Formula & Space group & Theory & Result & experiment \\
\hline
Cs2CdBr6 & P21/c & r²SCAN+rVV10 & density 4.24 g/cm³; cohesive energy 2.59 eV per atom & - \\
CrMoO6 & Imm2 & r²SCAN+U & density 3.27 g/cm³ & - \\
cubic Laves phase Ir2Y & - & PBE & density 14.44 g/cm³; cohesive energy 7.09 eV per atom; DOS(E_F) 0.56 per eV per atom & - \\
double perovskite Ba2CdO6Te & - & r²SCAN+rVV10 & density 7.00 g/cm³; energy relative to competing phases -77 meV per atom; cohesive energy 4.79 eV per atom & - \\
marcasite-type iron diphosphide & - & r2SCAN & density 5.18 g/cm³; energy relative to competing phases -37 meV per atom; cohesive energy 4.25 eV per atom & density 5.12 g/cm³ (X-ray) \\
beryllium silicate & P21/c & r2SCAN & density 2.95 g/cm³; energy relative to competing phases 45 meV per atom; cohesive energy 6.34 eV per atom & Be2SiO4 (phenakite, R-3): density 2.98 g/cm³ (298 K) \\
Ba2O4Os & I4/mmm & r²SCAN+rVV10 & density 8.26 g/cm³; cohesive energy 5.78 eV per atom; DOS(E_F) 0.288 per eV per atom & - \\
LuMg2 & P4/nmm & r2SCAN & density 5.00 g/cm³; energy relative to competing phases 22 meV per atom; cohesive energy 2.61 eV per atom; DOS(E_F) 0.46 per eV per atom & - \\
BaH4Ra & Pmc21 & r2SCAN & density 5.20 g/cm³; energy relative to competing phases 2 meV per atom; cohesive energy 2.72 eV per atom & - \\
AsCu2 & P4/nmm & r2SCAN & density 8.00 g/cm³; energy relative to competing phases 14 meV per atom; cohesive energy 3.54 eV per atom; DOS(E_F) 0.32 per eV per atom & - \\
SrUO4 & R-3m & r²SCAN+rVV10 & density 7.94 g/cm³; cohesive energy 6.72 eV per atom & - \\
CuLaNi4 & P-6m2 & r2SCAN & density 8.51 g/cm³; energy relative to competing phases 2 meV per atom; cohesive energy 4.63 eV per atom; DOS(E_F) 0.74 per eV per atom & - \\
Ba2LaO5Sc & Ima2 & r2SCAN & density 5.72 g/cm³; cohesive energy 6.25 eV per atom & - \\
Cs2Li5Pt10 & Amm2 & PBE & density 11.13 g/cm³; energy relative to competing phases -6 meV per atom; cohesive energy 4.30 eV per atom; DOS(E_F) 0.27 per eV per atom & - \\
Au5CsSn4 & P-3m1 & PBE & density 9.26 g/cm³; energy relative to competing phases 123 meV per atom; cohesive energy 2.98 eV per atom; DOS(E_F) 0.35 per eV per atom & - \\
GeInNi & R-3m & r2SCAN & density 7.90 g/cm³; energy relative to competing phases 35 meV per atom; cohesive energy 3.80 eV per atom; DOS(E_F) 0.34 per eV per atom & - \\
MgPd2Zn & Fm-3m & r2SCAN & density 8.56 g/cm³; cohesive energy 3.50 eV per atom; DOS(E_F) 0.40 per eV per atom & - \\
spinel zinc gallate & Fd-3m & r2SCAN & density 6.18 g/cm³; energy relative to competing phases -54 meV per atom; cohesive energy 4.66 eV per atom & density 6.08 g/cm³ (spinel, X-ray density) \\
BaCuSb & P63/mmc & PBE & density 6.04 g/cm³; energy relative to competing phases -43 meV per atom; cohesive energy 3.42 eV per atom; DOS(E_F) 0.09 per eV per atom & - \\
NbPt8Ti & Amm2 & r2SCAN & density 18.38 g/cm³; energy relative to competing phases 14 meV per atom; cohesive energy 6.33 eV per atom; DOS(E_F) 0.57 per eV per atom & - \\
AgMgPt6 & Fm-3m & PBE & density 17.09 g/cm³; energy relative to competing phases 49 meV per atom; cohesive energy 4.93 eV per atom; DOS(E_F) 0.96 per eV per atom & - \\
Ni6PRu2Th2 & Amm2 & r2SCAN & density 10.68 g/cm³; energy relative to competing phases 22 meV per atom; cohesive energy 5.60 eV per atom; DOS(E_F) 0.71 per eV per atom & - \\
AuSe & Fmmm & vdW-DF-cx & density 9.90 g/cm³; DOS(E_F) 0.16 per eV per atom & - \\
BaCaS3SeSi & Pnma & r2SCAN & density 3.20 g/cm³; energy relative to competing phases 26 meV per atom; cohesive energy 4.65 eV per atom & - \\